First-principles data

Within DFT-HSE06, Mg_Ga-Va_N in wurtzite gallium mononitride (charge +1, spin 1/2, about Cs symmetry, nucleus: Ga with 4 N at 1.93 to 2.00 Å, 5.29 Å from the atom with the most spin, mean of 2 alike) (remark: this charge is never the stable one; rough, as it's sensitive to the k-mesh; the isotropic part lacks core polarization) is found to have a gallium-69 hyperfine parameter along the principal axis of weakest coupling of 14.6 MHz, a ⁶⁹Ga A-tensor eigenvalue of intermediate magnitude of 14.8 MHz and a ⁶⁹Ga principal hyperfine coupling constant (largest in magnitude) of 19.4 MHz.

Ni_Ga in β-gallia (charge 0, spin 1/2, on the Ga site with 6 O at a mean 2.00 Å, about C1 symmetry, nucleus: Ga with 4 O at 1.81 to 1.87 Å, 3.37 Å from the atom with the most spin) was studied in DFT-HSE06 (remark: the isotropic part lacks core polarization), where its gallium-69 hyperfine parameter along the principal axis of weakest coupling equals 6.89 MHz, its ⁶⁹Ga A-tensor eigenvalue of intermediate magnitude equals 8.01 MHz and its ⁶⁹Ga principal hyperfine coupling constant (largest in magnitude) equals 12.9 MHz.

Within DFT-HSE06, Pt on Ga's site in InGaZnO4 in P2/m (Ga and Zn ordered in rows, charge 0, spin 1/2, about Cs symmetry, nucleus: Ga with 5 O at 1.88 to 2.14 Å, 5.46 Å from the atom with the most spin) (remark: the isotropic part lacks core polarization) is found to have a gallium-69 hyperfine parameter along the principal axis of weakest coupling of 7.09 MHz, a ⁶⁹Ga A-tensor eigenvalue of intermediate magnitude of 7.10 MHz and a ⁶⁹Ga principal hyperfine coupling constant (largest in magnitude) of 8.42 MHz.